DFT results

- AlCaH₅ (P2₁/c), negative charge carriers (e⁻): HSE06+SOC absolute Seebeck coefficient S(T = 900 K) at doping level N = 1e+21 cm⁻³ -63 uV/K